Simulation summary

A (100)-oriented surface of tetragonal Al4RhY2Ge2 (space group I4/mmm) (6.2 Å film) was studied in HISS (remark: doubtful: it includes the strain energy of another functional's geometry), where its surface formation energy equals 1.45 J m-2. The (10-11) surface of FeCo2Ni2 (space group R-3m) (4.2 Å film) was studied in MEAM (force field), where its surface formation energy equals 2.08 J m-2. Within DFT (PBEsol), a (100)-oriented surface of orthorhombic Pt2Ca2Ge (space group Fdd2) (7.3 Å film) is found to have a surface formation energy of 1.28 J m-2. Within MACE-MPA-0 (machine-learned potential), the (010) surface of BaV2O6 (space group P21/c) (7.9 Å film) is found to have a surface formation energy of 0.61 J m-2. Within r2SCAN meta-GGA, a (100)-oriented surface of tetragonal AgTi2 (space group I4/mmm) (5.8 Å film) is found to have a surface formation energy of 1.94 J m-2. A (111)-oriented surface of L12 Pt3Zr (4.6 Å film) was studied in r2SCAN meta-GGA, where its surface formation energy equals 1.86 J m-2. Within optPBE-vdW, the (100) surface of AgSbS2 (space group Pnma) (6.2 Å film) (remark: doubtful: it includes the strain energy of another functional's geometry) is found to have a surface formation energy of 0.44 J m-2. Within r2SCAN meta-GGA, the (110) surface of Sc3RhNi2 (space group P4/mmm) (8.9 Å film) is found to have a surface formation energy of 1.51 J m-2. Within HSE06 hybrid DFT, a (001)-oriented surface of monoclinic K2TeBr4I2 (space group C2/m) (12.9 Å film) is found to have a surface formation energy of 0.04 J m-2. Within DFT-LDA, a (100)-oriented surface of monoclinic Zn2Ge3O8 (space group C2/m) (9.6 Å film) (remark: doubtful: it includes the strain energy of another functional's geometry) is found to have a surface formation energy of 0.63 J m-2. A (100)-oriented surface of tetragonal InPd2La2 (space group P4/mbm) (3.9 Å film) was studied in r2SCAN meta-GGA, where its surface formation energy equals 1.15 J m-2. A (110)-oriented surface of orthorhombic MoNiO4 (space group Cmcm) (9.4 Å film) was studied in HSE06 hybrid DFT, where its surface formation energy equals 2.22 J m-2. The (10-11) surface of Sc2Ag2C (space group R-3m) (11.2 Å film) was studied in optB86b-vdW (remark: doubtful: it includes the strain energy of another functional's geometry), where its surface formation energy equals 1.22 J m-2. Within HSE06 hybrid DFT, a (10-11)-oriented surface of rhombohedral Ca4Se3 (space group R-3m) (10.6 Å film) (remark: doubtful: it includes the strain energy of another functional's geometry) is found to have a surface formation energy of 0.92 J m-2. A (001)-oriented surface of tetragonal Cu4Ni4Rh (space group I4/mmm) (5.3 Å film) was studied in WC (remark: doubtful: it includes the strain energy of another functional's geometry), where its surface formation energy equals 2.55 J m-2. A (110)-oriented surface of orthorhombic PdNbSi (space group Pnma) (4.9 Å film) was studied in DFT (PBEsol), where its surface formation energy equals 2.40 J m-2. A (100)-oriented surface of orthorhombic MoW5Ta (space group Fmm2) (7.9 Å film) was studied in DFT (PBEsol), where its surface formation energy equals 4.07 J m-2. Within PET-MAD-S 1.6 (machine-learned potential), a (11-20)-oriented surface of rhombohedral Cd5SSe3Te (space group R3m) (6.5 Å film) is found to have a surface formation energy of 0.37 J m-2. A (100)-oriented surface of orthorhombic GaInSSe (space group Pmn21) (5.8 Å film) was studied in DFT (PBEsol), where its surface formation energy equals 0.62 J m-2. A (11-20)-oriented surface of rhombohedral SrGeF6 (space group R-3m) (7.1 Å film) was studied in HSE06 hybrid DFT, where its surface formation energy equals 0.16 J m-2. A (100)-oriented surface of orthorhombic InAuSr (space group Pnma) (3.8 Å film) was studied in MACE-MPA-0 (machine-learned potential), where its surface formation energy equals 0.64 J m-2. A (010)-oriented surface of orthorhombic Al2Ti (space group Pmmn) (3.7 Å film) was studied in r2SCAN meta-GGA, where its surface formation energy equals 1.64 J m-2. Within r2SCAN meta-GGA, a (11-20)-oriented surface of hexagonal CdCaPH (space group P63mc) (6.3 Å film) is found to have a surface formation energy of 0.77 J m-2. Within PET-MAD-S 1.6 (machine-learned potential), the (100) surface of SrCa4S5 (space group C2/m) (11.6 Å film) is found to have a surface formation energy of 1.32 J m-2.